{"formula": "AlTi2C", "sg": "#194", "case": "H at a vacancy trap on the C sublattice, H adjacent to 6 Ti", "xc": "r2SCAN meta-GGA", "shortest H-Ti distance [Å]": 2.18, "distance of H from the nearest ideal C site (a vacated one) [Å]": 0.00}